First-principles data

bare Ru(0001) slab, C atom (in C4O4W; bonded to O and W; one of 2 alike) of the adsorbed product of the step W(CO)5* → W(CO)4* + CO* (earlier: W(CO)6 dissociates at its bond to CO), surface coverage 0.99 nm⁻² by PBEsol ΔSCF on r²SCAN+rVV10 geometries (remark: its lab check passed, but had no case like this; the product may have lower forms) => carbon 1s electron binding energy below the Fermi level after calibration against a single experimental peak 285.75 eV
hydroxylated monoclinic HfO2(-111), with 2.3 terminal OH and 2.3 bridging OH per nm², C atom (in C9H21O3Ti; bonded to 3 H and C; one of 6 alike) of the adsorbed product of the step O-H* + Ti(OiPr)4 → O-Ti(OiPr)3* + iPrOH, coverage 0.76 per nm² by PBEsol ΔSCF on r²SCAN+rVV10 geometries (remark: its lab check passed, but had no case like this; the product may have lower forms) => C 1s binding energy (referenced to the vacuum level of the adsorbate-free surface, calibrated to one measured line) 289.78 eV
dehydrated a-SiO₂ (strained, exposed Si sites, 1.4 free OH nm⁻²), C atom (in C2H6N; bonded to 3 H and N; one of 2 alike) of reacted Ta(NMe2)5 (split into C8H24N4Ta (on O) and C2H6N (on Si)), surface coverage 0.69 nm⁻² by r²SCAN ΔSCF on r²SCAN+rVV10 geometries (remark: its lab check passed, but had no case like this; one small patch, and a learned potential made the glass; the surface is metastable, as it has a lower form; other products may be lower) => C 1s binding energy (referenced to the vacuum level of the adsorbate-free surface, calibrated to one measured line) 291.58 eV
gaseous trimethoxy(propyl)silane (Si(nPr)(OMe)3), C atom (bonded to 2 H, C and Si), isolated, in vacuum by HSE06 ΔSCF on r²SCAN+rVV10 geometries => carbon 1s ionisation energy referred to the vacuum level and calibrated against one measured line 289.83 eV, shift in C 1s core ionisation energy relative to carbon attached to 4 H in CH₄ gas -1.01 eV
clean α-Al₂O₃(0001) slab, C atom (in C4H12NSi; bonded to 3 H and N; one of 2 alike) of the adsorbed product of the step SiMe2(NMe2)2 → SiMe2(NMe2)* + NMe2*, surface coverage 0.73 nm⁻² by HSE06 ΔSCF on r²SCAN+rVV10 geometries (remark: its lab check passed, but had no case like this; the product may have lower forms) => C 1s binding energy (referenced to the vacuum level of the adsorbate-free surface, calibrated to one measured line) 290.72 eV
bare Co(0001) slab, C atom (in C5O5W; bonded to O and W, and to 2 Co of the surface) of reacted W(CO)6 (split into C5O5W (on Co) and CO (on Co)), surface coverage 1.19 nm⁻² by RPBE ΔSCF on r²SCAN+rVV10 geometries (remark: its lab check passed, but had no case like this; other products may be lower) => carbon 1s electron binding energy below the Fermi level after calibration against a single experimental peak 285.41 eV
bare TiN(100), C atom (in C8H10O2Ru; bonded to O and Ru; C-O 1.19 Å, C-Ru 1.80 Å) of the adsorbed product of the step Ru(dmbd)(CO)3 → Ru(dmbd)(CO)2* + CO* (dmbd = 2,3-dimethylbutadiene), coverage 0.86 per nm² by RPBE ΔSCF on r²SCAN+rVV10 geometries (remark: its lab check passed, but had no case like this; the product may have lower forms) => carbon 1s electron binding energy below the Fermi level after calibration against a single experimental peak 286.15 eV
amorphous InGaZnO₄ with a surface OH density of 6.9 nm⁻², C atom (bonded to H, 2 C and Mg; C-C 1.39 to 1.47 Å, C-Mg 2.56 Å) of intact adsorbed MgCp2, surface coverage 0.86 nm⁻² by r²SCAN ΔSCF on r²SCAN+rVV10 geometries (remark: its lab check passed, but had no case like this; one small patch, and a learned potential made the glass; the surface is metastable, as it has a lower form; partly dissociated, with a bond stretched by over 18%; a bond of the surface opens) => C 1s binding energy (referenced to the vacuum level of the adsorbate-free surface, calibrated to one measured line) 288.76 eV
bare Ir(111), C atom (bonded to 2 O and C) of intact adsorbed acetic acid, coverage 0.98 per nm² by PBEsol ΔSCF on r²SCAN+rVV10 geometries => carbon 1s electron binding energy below the Fermi level after calibration against a single experimental peak 287.61 eV
bare Mo(110) slab, C atom (bonded to 4 C) of intact adsorbed tBuCOOH, surface coverage 0.89 nm⁻² by RPBE ΔSCF on r²SCAN+rVV10 geometries (remark: its lab check passed, but had no case like this) => carbon 1s electron binding energy below the Fermi level after calibration against a single experimental peak 285.45 eV
clean (100) surface of germanium with p(2×2) ordering of buckled dimers, C atom (in C2H5Zn; bonded to 3 H and C) of reacted ZnEt2 (split into C2H5Zn (on Ge) and C2H5 (on Ge)), surface coverage 0.78 nm⁻² by PBEsol ΔSCF on r²SCAN+rVV10 geometries (remark: its lab check passed, but had no case like this; other products may be lower) => C 1s binding energy (referenced to the vacuum level of the adsorbate-free surface, calibrated to one measured line) 289.08 eV
bare Rh(111) slab, C atom (bonded to H and 2 C, and to Rh of the surface; C-C 1.44 to 1.46 Å, C-surface Rh 2.20 Å) of intact adsorbed Ru(EtCp)2, surface coverage 1.01 nm⁻² by r²SCAN ΔSCF on r²SCAN+rVV10 geometries (remark: its lab check passed, but had no case like this; partly dissociated, with a bond stretched by over 18%) => carbon 1s electron binding energy below the Fermi level after calibration against a single experimental peak 284.01 eV
Si(111) with a full monolayer of H, one bound to each top Si atom, C atom (in C2H5O2; bonded to H, 2 O and C) of reacted acetic acid (turned into C2H5O2 (with H from the slab, on Si)), surface coverage 0.87 nm⁻² by PBEsol ΔSCF on r²SCAN+rVV10 geometries (remark: other products may be lower) => C 1s binding energy (referenced to the vacuum level of the adsorbate-free surface, calibrated to one measured line) 292.57 eV
diamond(111), with one H on each top C atom, surface C atom (bonded to H and 3 C; level with the surface's top heavy atom; one of 16 alike) by r²SCAN ΔSCF on r²SCAN+rVV10 geometries => carbon 1s ionisation energy referred to the vacuum level and calibrated against one measured line 288.34 eV, C 1s binding energy shift relative to the substrate peak 0.15 eV, C 1s XPS shift due to initial-state effects, measured from the substrate's own peak -0.18 eV, final-state relaxation term in BE(C 1s) − BE(substrate C 1s) 0.33 eV
gaseous pentamethylcyclopentadiene (C5Me5H), C atom (bonded to 3 H and C; C-C 1.53 Å), isolated, in vacuum by PBEsol ΔSCF on r²SCAN+rVV10 geometries => carbon 1s ionisation energy referred to the vacuum level and calibrated against one measured line 290.29 eV, shift in C 1s core ionisation energy relative to carbon attached to 4 H in CH₄ gas -0.55 eV
hydroxylated monoclinic ZrO2(-111), with 4.5 bridging OH per nm², C atom (in C7H12HfNO; bonded to 3 H and N; one of 2 alike) of the adsorbed product of the step O-Hf(C5H5)(NMe2)2* + H2O → O-Hf(C5H5)(NMe2)(OH)* + HNMe2 (earlier: HfCp(NMe2)3 binds at O-H and loses NMe2 as HNMe2), coverage 0.75 per nm² by r²SCAN ΔSCF on r²SCAN+rVV10 geometries (remark: its lab check passed, but had no case like this; the product may have lower forms) => C 1s binding energy (referenced to the vacuum level of the adsorbate-free surface, calibrated to one measured line) 290.21 eV
β-Si₃N₄(0001) termination carrying 6.0 NH₂ + 6.0 NH per nm², C atom (in C3H7Cl2Si; bonded to 2 H and 2 C) of the adsorbed product of the step N-H* + Si(nPr)Cl3 → N-Si(nPr)Cl2* + HCl, surface coverage 0.67 nm⁻² by HSE06 ΔSCF on r²SCAN+rVV10 geometries (remark: its lab check passed, but had no case like this; the product may have lower forms) => C 1s binding energy (referenced to the vacuum level of the adsorbate-free surface, calibrated to one measured line) 289.12 eV
bare NiAl (110) substrate, C atom (bonded to H and 2 C; one of 3 alike) of intact adsorbed pyridine, surface coverage 1.08 nm⁻² by RPBE ΔSCF on r²SCAN+rVV10 geometries (remark: its lab check passed, but had no case like this; a charge-transfer final state, so the main line may lie higher) => carbon 1s electron binding energy below the Fermi level after calibration against a single experimental peak 285.01 eV
bare CoSi₂(111) slab whose topmost trilayer is Si–Co–Si, C atom (bonded to 3 C and N; C-C 1.52 to 1.53 Å, C-N 1.55 Å) of intact adsorbed SiH2(NHtBu)2, surface coverage 0.91 nm⁻² by r²SCAN ΔSCF on r²SCAN+rVV10 geometries (remark: its lab check passed, but had no case like this; at best metastable, as a reacted form is lower) => carbon 1s electron binding energy below the Fermi level after calibration against a single experimental peak 286.26 eV